Calculated properties

r2SCAN shifted to the HSE06 gap run on monoclinic Sr2CaMoO6 in C2/m finished: refractive index at long wavelengths = 2.11, electronic permittivity = 4.44, refractive index at 589 nm = 2.19, birefringence at long wavelengths = 0.022, birefringence at 589 nm = 0.027, Abbe number = 18
r2SCAN+rVV10 shifted to the HSE06 gap run on rhombohedral GeSb2Se4 in R-3m finished: refractive index at long wavelengths = 5.21, electronic permittivity = 27.1, refractive index at 589 nm = 5.76, birefringence at long wavelengths = 0.340, birefringence at 589 nm = 1.137, onset of direct absorption at 1 per μm = 0.79 eV
r2SCAN shifted to the HSE06 gap run on monoclinic Er2WO6 in P2/c finished: refractive index at long wavelengths = 2.11, electronic permittivity = 4.45, refractive index at 589 nm = 2.16, birefringence at long wavelengths = 0.093, birefringence at 589 nm = 0.108, Abbe number = 30
r2SCAN shifted to the HSE06 gap run on rhombohedral LiErS2 in R-3m finished: refractive index at long wavelengths = 2.31, electronic permittivity = 5.33, refractive index at 589 nm = 2.41, birefringence at long wavelengths = 0.092, birefringence at 589 nm = 0.113, Abbe number = 17
r2SCAN shifted to the HSE06 gap run on monoclinic Li3As11 in Cm finished: refractive index at long wavelengths = 2.95, electronic permittivity = 8.71, refractive index at 589 nm = 3.51, birefringence at long wavelengths = 0.035, birefringence at 589 nm = 0.142, onset of direct absorption at 1 per μm = 1.89 eV
r2SCAN+rVV10 shifted to the HSE06 gap run on monoclinic K2CeMgSe4 in P2/m finished: refractive index at long wavelengths = 2.34, electronic permittivity = 5.48, refractive index at 589 nm = 2.66, birefringence at long wavelengths = 0.255, birefringence at 589 nm = 0.476, onset of direct absorption at 1 per μm = 2.29 eV
r2SCAN shifted to the HSE06 gap run on K2TlNpF8 in I-4m2 finished: refractive index at long wavelengths = 1.72, electronic permittivity = 2.95, refractive index at 589 nm = 1.79, birefringence at long wavelengths = 0.067, birefringence at 589 nm = 0.403, onset of direct absorption at 1 per μm = 1.93 eV
r2SCAN+rVV10 shifted to the HSE06 gap run on tetragonal Sr4BiSbO in I4mm finished: refractive index at long wavelengths = 2.76, electronic permittivity = 7.63, refractive index at 589 nm = 3.30, birefringence at long wavelengths = 0.074, birefringence at 589 nm = 0.120, onset of direct absorption at 1 per μm = 1.66 eV
r2SCAN shifted to the HSE06 gap run on rhombohedral AuSiAs in R3m finished: refractive index at long wavelengths = 3.27, electronic permittivity = 10.7, refractive index at 589 nm = 3.99, birefringence at long wavelengths = 0.289, birefringence at 589 nm = 0.134, onset of direct absorption at 1 per μm = 1.97 eV
r2SCAN+rVV10 shifted to the HSE06 gap run on monoclinic C5H6BiCl4N in Cc finished: refractive index at long wavelengths = 1.88, electronic permittivity = 3.53, refractive index at 589 nm = 1.93, birefringence at long wavelengths = 0.131, birefringence at 589 nm = 0.142, Abbe number = 22
r2SCAN shifted to the HSE06 gap run on monoclinic KAsH in C2/m finished: refractive index at long wavelengths = 2.19, electronic permittivity = 4.81, refractive index at 589 nm = 2.30, birefringence at long wavelengths = 0.340, birefringence at 589 nm = 0.641, onset of direct absorption at 1 per μm = 1.03 eV
r2SCAN shifted to the HSE06 gap run on monoclinic PbZnP2O7 in P2_1/c finished: refractive index at long wavelengths = 1.78, electronic permittivity = 3.18, refractive index at 589 nm = 1.81, birefringence at long wavelengths = 0.025, birefringence at 589 nm = 0.026, Abbe number = 47
r2SCAN shifted to the HSE06 gap run on rhombohedral AgSbF6 in R-3 finished: refractive index at long wavelengths = 1.49, electronic permittivity = 2.22, refractive index at 589 nm = 1.51, birefringence at long wavelengths = 0.014, birefringence at 589 nm = 0.017, Abbe number = 43
r2SCAN+U+rVV10 shifted to the HSE06 gap run on triclinic FeOF3 in P-1 finished: refractive index at long wavelengths = 1.48, electronic permittivity = 2.20, refractive index at 589 nm = 1.50, birefringence at long wavelengths = 0.137, birefringence at 589 nm = 0.144, Abbe number = 27
r2SCAN+rVV10 shifted to the HSE06 gap run on monoclinic C16H16N2O4S in P2_1 finished: refractive index at long wavelengths = 1.81, electronic permittivity = 3.29, refractive index at 589 nm = 1.89, birefringence at long wavelengths = 0.204, birefringence at 589 nm = 0.251, Abbe number = 9.9
r2SCAN shifted to the HSE06 gap run on triclinic KCu2AsS3 in P-1 finished: refractive index at long wavelengths = 2.67, electronic permittivity = 7.15, refractive index at 589 nm = 3.06, birefringence at long wavelengths = 0.322, birefringence at 589 nm = 0.539, onset of direct absorption at 1 per μm = 2.24 eV
r2SCAN shifted to the HSE06 gap run on orthorhombic AcNpO5 in Immm finished: refractive index at long wavelengths = 2.04, electronic permittivity = 4.18, refractive index at 589 nm = 2.12, birefringence at long wavelengths = 0.019, birefringence at 589 nm = 0.055, Abbe number = 18
r2SCAN+U shifted to the HSE06 gap run on triclinic MgFe2NbO6 in P1 finished: refractive index at long wavelengths = 2.22, electronic permittivity = 4.91, refractive index at 589 nm = 2.34, birefringence at long wavelengths = 0.123, birefringence at 589 nm = 0.150, onset of direct absorption at 1 per μm = 2.89 eV
r2SCAN shifted to the HSE06 gap run on rhombohedral Cu4Zr7S16 in R3m finished: refractive index at long wavelengths = 3.09, electronic permittivity = 9.54, refractive index at 589 nm = 3.60, birefringence at long wavelengths = 0.027, birefringence at 589 nm = 0.090, onset of direct absorption at 1 per μm = 1.18 eV
r2SCAN+U shifted to the HSE06 gap run on orthorhombic KCrF4 in Cmcm finished: refractive index at long wavelengths = 1.47, electronic permittivity = 2.15, refractive index at 589 nm = 1.48, birefringence at long wavelengths = 0.037, birefringence at 589 nm = 0.038, Abbe number = 67
r2SCAN+rVV10 shifted to the HSE06 gap run on C10H12N2O7 in P1 finished: refractive index at long wavelengths = 1.68, electronic permittivity = 2.82, refractive index at 589 nm = 1.71, birefringence at long wavelengths = 0.309, birefringence at 589 nm = 0.337, Abbe number = 32
r2SCAN shifted to the HSE06 gap run on K4P4O12·2H2O in P-1 finished: refractive index at long wavelengths = 1.49, electronic permittivity = 2.23, refractive index at 589 nm = 1.50, birefringence at long wavelengths = 0.013, birefringence at 589 nm = 0.014, Abbe number = 83
r2SCAN shifted to the HSE06 gap run on monoclinic Na3BP2O8 in C2/c finished: refractive index at long wavelengths = 1.53, electronic permittivity = 2.33, refractive index at 589 nm = 1.54, birefringence at long wavelengths = 0.015, birefringence at 589 nm = 0.015, Abbe number = 86
r2SCAN+rVV10 shifted to the HSE06 gap run on orthorhombic TaF5 in Pnma finished: refractive index at long wavelengths = 1.50, electronic permittivity = 2.25, refractive index at 589 nm = 1.51, birefringence at long wavelengths = 0.050, birefringence at 589 nm = 0.053, Abbe number = 66
r2SCAN+rVV10 shifted to the HSE06 gap run on Hf(SeO3)2 in R3 finished: refractive index at long wavelengths = 1.86, electronic permittivity = 3.45, refractive index at 589 nm = 1.89, birefringence at long wavelengths = 0.144, birefringence at 589 nm = 0.154, Abbe number = 38
r2SCAN+U shifted to the HSE06 gap run on monoclinic Na2MgMn2O6 in C2/m finished: refractive index at long wavelengths = 2.07, electronic permittivity = 4.27, refractive index at 589 nm = 2.15, birefringence at long wavelengths = 0.226, birefringence at 589 nm = 0.265, Abbe number = 17
r2SCAN shifted to the HSE06 gap run on trigonal SrTaAsO6 in P312 finished: refractive index at long wavelengths = 1.88, electronic permittivity = 3.55, refractive index at 589 nm = 1.92, birefringence at long wavelengths = 0.109, birefringence at 589 nm = 0.121, Abbe number = 38
r2SCAN+rVV10 shifted to the HSE06 gap run on orthorhombic CsPbBr3 finished: refractive index at long wavelengths = 2.00, electronic permittivity = 3.99, refractive index at 589 nm = 2.07, birefringence at long wavelengths = 0.054, birefringence at 589 nm = 0.063, Abbe number = 18
r2SCAN+U shifted to the HSE06 gap run on Ca2TiWO6 in P21/c finished: refractive index at long wavelengths = 2.67, electronic permittivity = 7.14, refractive index at 589 nm = 1.08, birefringence at long wavelengths = 0.109, birefringence at 589 nm = 0.815, onset of direct absorption at 1 per μm = 1.21 eV
r2SCAN shifted to the HSE06 gap run on tetragonal LaGaO3 in I4/mcm finished: refractive index at long wavelengths = 2.08, electronic permittivity = 4.33, refractive index at 589 nm = 2.12, birefringence at long wavelengths = 0.050, birefringence at 589 nm = 0.053, Abbe number = 40
r2SCAN shifted to the HSE06 gap run on orthorhombic NaLuBeSe3 in Cmcm finished: refractive index at long wavelengths = 2.34, electronic permittivity = 5.45, refractive index at 589 nm = 2.46, birefringence at long wavelengths = 0.121, birefringence at 589 nm = 0.162, Abbe number = 14
r2SCAN+U shifted to the HSE06 gap run on rhombohedral CoFe5(PO4)6 in R3 finished: refractive index at long wavelengths = 1.88, electronic permittivity = 3.52, refractive index at 589 nm = 1.97, birefringence at long wavelengths = 0.009, birefringence at 589 nm = 0.008, Abbe number = 10